Calculated properties

formula; theory; remark; ΔG of adsorption at 200 °C and a pressure of 10 Pa, harmonic adsorbate model [eV]; ΔG of adsorption at 300 °C and a pressure of 10 Pa, harmonic adsorbate model [eV]; ΔG of adsorption at 400 °C and a pressure of 10 Pa, harmonic adsorbate model [eV]
CH2CHCCH adsorbed on the Co/Si-terminated CoSi2(110) surface; optB88-vdW//rev-vdW-DF2; the same calculation in rev-vdW-DF2 missed its lab check on binding energies; -1.25; -0.94; -0.64
adsorbed Al(CH3CH(CH2)CH3)I2 on the Al-terminated (110) facet of Al3Ta; optB88-vdW//rev-vdW-DF2; the same calculation in rev-vdW-DF2 missed its lab check on binding energies; -0.89; -0.60; -0.31
AlFI2 adsorbed on the Al/Ir-terminated IrAl(110) surface; r²SCAN+rVV10//rev-vdW-DF2; "the same calculation in rev-vdW-DF2 missed its lab check on binding energies; some starts fell apart, so it may be short-lived"; -2.17; -1.90; -1.63
NH3 adsorbed on the Al/Rh-terminated RhAl(110) surface; r²SCAN+rVV10//rev-vdW-DF2; the same calculation in rev-vdW-DF2 missed its lab check on binding energies; 0.12; 0.33; 0.55
CF4 on Ir(111); rev-vdW-DF2; this method missed its lab check on binding energies; 0.89; 1.09; 1.29
SiH3F on W(110); r²SCAN+rVV10//rev-vdW-DF2; the same calculation in rev-vdW-DF2 missed its lab check on binding energies; -2.03; -1.78; -1.53
Mo((CH3)3CN)2(N(CH3)2)2 adsorbed on Si-terminated Mo5Si3(110); rev-vdW-DF2; "this method missed its lab check on binding energies; some starts fell apart, so it may be short-lived"; -0.37; 0.01; 0.38
adsorbed CH2NH on Si-terminated NiSi2(111); r²SCAN+rVV10//rev-vdW-DF2; the same calculation in rev-vdW-DF2 missed its lab check on binding energies; -0.26; 0.01; 0.27